At the PET-OMat-S (machine-learned potential) level, tetragonal Pt2NiAl3 (P-4m2, No. 115) shows a G_VRH of 21.52 GPa, a polycrystalline Young's modulus (Hill) of 61.28 GPa, an elastic modulus C11 of 156.2 GPa, an elastic modulus C12 of 114.7 GPa, an elastic modulus C13 of 125.6 GPa and an elastic modulus C33 of 164.8 GPa. At the rigid-ion Morse (force field) level, SnSi3O8 (C2) shows an atomic volume of 14.8 Å3/atom. At the r²SCAN level, CuAl2-type FeGe2 (+2% uniaxial strain along [100]) shows a net magnetic moment μ of 0.60 Bohr magnetons per atom. At the PBEsol+SOC level, orthorhombic PdCoAuIn (Pmmm, No. 47) shows a net magnetic moment μ of 0.27 Bohr magnetons per atom. At the PBEsol level, monoclinic Sc3GaAl2N6 (Cm, No. 8) (-0.8% uniaxial strain along [001]) shows a calculated band gap of 2.10 eV. At the SevenNet-l3i5 (machine-learned potential) level, orthorhombic Fe5CoPt6 (Immm, No. 71) shows an atomic volume of 13.9 Å3/atom. At the HSE06 level, orthorhombic Nb3Ru6AlNi2 (Immm, No. 71) shows a calculated band gap of 0.00 eV. At the PBEsol level, tetragonal CrPd2Ag (P4/mmm, No. 123) (at 16 GPa) shows a net magnetic moment μ of 0.82 Bohr magnetons per atom.